Task: estimate the ωB97X-D3(BJ) result for the gas-phase protolysis MgCp2 + CH3OH → Mg(CH3O)Cp + CpH.
Answer: length of the newly formed Mg–O bond in the first product 1.77 Å, Mayer's bond order for the new magnesium-oxygen bond in the first-listed product 0.80, Hirshfeld stockholder charge on the first product's magnesium atom 0.61 e, H-C bond length in the second product (bond formed by the reaction) 1.11 Å and H–C Mayer bond order in the second product (new bond) 0.92